Nb-Mo compound NbMo5 (No. 65), (010) slab, 6.7-Å-thick slab | GGA-PBE (remark: doubtful: it includes the strain energy of another functional's geometry) | E_surf 3.0 J/m^2
Pd-Au compound PdAu4 (No. 12), (001) slab, 12.0-Å-thick slab | PET-OMat-S (machine-learned potential) | E_surf 0.9 J/m^2
Mn-Co-Pd compound MnCoPd2 (No. 47), (110) slab, 8.9-Å-thick slab | GGA-PBE | E_surf 1.4 J/m^2
ordered Sn0.5Ge0.5O2 (No. 65), (100) slab, 12.9-Å-thick slab | GGA-PBEsol | E_surf 1.2 J/m^2
Li2O (Fm-3m), (110) surface, 4.9 Å film | rigid-ion Morse (force field) | E_surf 0.9 J/m^2
Sc2CaCO2 (No. 139), (100) slab, 5.9-Å-thick slab | SevenNet-0 (machine-learned potential) | E_surf 1.0 J/m^2
Ge2SiC (P3m1), (11-20) surface, 9.0 Å film | GGA-PBE | E_surf 0.6 J/m^2
KNi2Se2 (potassium nickel selenide) (No. 139), (100) slab, 7.8-Å-thick slab | GGA-PBEsol | E_surf 0.4 J/m^2
SiC (C2/m), (100) surface, 19.9 Å film | PET-OMat-S (machine-learned potential) | E_surf 1.4 J/m^2 [experiment: SiC (hexagonal, P63mc): mean surface energy = 3 J/m²]
ordered Hf0.5Zr0.5N (No. 12), (010) slab, 8.1-Å-thick slab | GGA-PBE | E_surf 2.7 J/m^2
Nb2TiC3 (Immm), (010) surface, 8.9 Å film | GGA-PBE | E_surf 1.4 J/m^2
Ga5AlP6 (Cm), (010) surface, 11.5 Å film | GGA-PBEsol | E_surf 0.9 J/m^2
silver(I) perrhenate scheelite, (001) slab, 11.6-Å-thick slab | MACE-MPA-0 (machine-learned potential) | E_surf 0.3 J/m^2
LiMgN (Pnma), (001) surface, 10.0 Å film | MACE-MPA-0 (machine-learned potential) | E_surf 1.6 J/m^2
MgZnTe2 (P3m1), (11-20) surface, 4.5 Å film | PET-OMAD-S+D3(BJ) (machine-learned potential) | E_surf 0.5 J/m^2
RuIn3 (P42/mnm), (001) surface, 3.6 Å film | GGA-PBEsol | E_surf 1.4 J/m^2
bismuth antimonide (No. 11), (010) slab, 11.2-Å-thick slab | PET-OMat-S (machine-learned potential) | E_surf 0.5 J/m^2
LaSi2TaO8 (No. 119), (100) slab, 10.3-Å-thick slab | GGA-PBE (remark: doubtful: it includes the strain energy of another functional's geometry) | E_surf 0.3 J/m^2
Sc2In3AlN6 (scandium indium aluminum nitride) (No. 12), (010) slab, 4.8-Å-thick slab | GGA-PBEsol | E_surf 2.1 J/m^2
BiSbSe3 (No. 62), (100) slab, 17.4-Å-thick slab | PBE+D3(BJ) (remark: doubtful: it includes the strain energy of another functional's geometry) | E_surf 0.4 J/m^2
zincblende magnesium selenide, (110) slab, 6.3-Å-thick slab | rSCAN | E_surf 0.6 J/m^2
θ-tantalum(III) nitride (No. 187), (11-20) slab, 7.3-Å-thick slab | GGA-PBEsol | E_surf 3.5 J/m^2
BTaO4 (No. 141), (100) slab, 9.3-Å-thick slab | GGA-PBE (remark: doubtful: it includes the strain energy of another functional's geometry) | E_surf 1.1 J/m^2
Ag-Cu-Sn compound Ag2CuSn (No. 31), (100) slab, 6.9-Å-thick slab | GGA-PBEsol | E_surf 0.8 J/m^2